{"compound": "gallium germanium telluride (GaGeTe)", "space_group": "R-3m, no. 166", "system": "(0001) facet", "method": "r²SCAN+rVV10", "surface energy [J/m2]": 0.13}